DFT results

Mg4Zn3O7 [C2/m], C2/m order with 48% unlike pairs
functional: PBEsol
ΔEf: -2.2 eV atom⁻¹